Calculated properties

| formula | symmetry | system | theory | result |
|---|---|---|---|---|
| YPt5Al2 | I4/mmm | Al and Pt on each other's sites, charge: 0 | DFT (r2SCAN) | antisite pair formation energy (nearby sites) 2.63 eV |
| orthorhombic nickel molybdate (NiMoO₄) | Cmcm, No. 63 | (011) slab, top layer 3 O, then O, from the bulk band edges | hybrid DFT (HSE06) | valence band maximum below the vacuum level 8.88 eV |